Computed values

formula, symmetry, system, theory, remark, result
"SiO₂(101) (α-cristobalite, single SiOH: 4.9 nm⁻²)", -, "surface O atom (bonded to H and Si, and to Al of the adsorbate; donating an H bond to O; level with the adsorbate-free surface's top heavy atom) beside intact adsorbed AlEt3, coverage 0.61 per nm²", r2SCAN on r2SCAN+rVV10 geometries, -, "Bader charge of O (ground state) -1.55 e; Bader charge of O (with the core hole, counting its charge) -0.94 e"
hydroxylated m-HfO₂(1̄11) with terminal and bridging OH coverages of 2.3 and 2.3 nm⁻², -, "O atom (in C5H7O2; bonded to C, and to Hf of the surface; accepting an H bond from O; one of 2 alike) of reacted acetylacetone (enol) (split into C5H7O2 (on Hf) and H (on O)), coverage 0.76 per nm²", r2SCAN on r2SCAN+rVV10 geometries, other products may be lower, "Bader charge of O (ground state) -1.27 e; Bader charge of O (with the core hole, counting its charge) -0.76 e; adsorbate's gain of Bader electrons with the core hole (which overstates the charge transfer) 0.18; range of the initial-state O 1s shifts over the like atoms (highest less lowest) 0.16 eV"
bare (0001) surface of α-Al₂O₃, -, "surface O atom (bonded to 5 Al; 2.1 Å below the adsorbate-free surface's top heavy atom; one of 3 alike) beside the adsorbed product of the step SiMe3Cl → SiMe3* + Cl*, coverage 0.73 per nm²", r2SCAN on r2SCAN+rVV10 geometries, the product may have lower forms, "Bader charge of O (ground state) -1.70 e; Bader charge of O (with the core hole, counting its charge) -0.99 e; range of the initial-state O 1s shifts over the like atoms (highest less lowest) 0.27 eV"
monoclinic Ga₂O₃, -, "Cᵢ, charge 0, on the O site with 3 Ga at 1.84 to 1.94 Å", r2SCAN, -, Bader charge of O (one atom 1.3 Å from the defect's centre) -1.25 e; Bader charge of Ga (one atom 1.9 Å from the defect's centre) 1.74 e; Bader charge of Ga (one atom 2.0 Å from the defect's centre) 1.82 e; Bader charge of Ga (one atom 2.7 Å from the defect's centre) 2.00 e; Bader charge of O (mean over 4 atoms 2.8 Å from the defect's centre) -1.29 e; Bader charge of O (one atom 2.9 Å from the defect's centre) -1.31 e
InGaZnO4, P2/m, "Mg on Zn's site next to a vacancy of Ga, Ga and Zn ordered in rows, charge -3, atom: O with 1 Ga at 1.79 Å, 1 Zn at 1.88 Å and 1 Mg at 1.99 Å, 2.0 Å from the defect", r2SCAN, -, Bader charge of O (ground state) -1.33 e; change in the Bader charge of O (from the perfect crystal) -0.03 e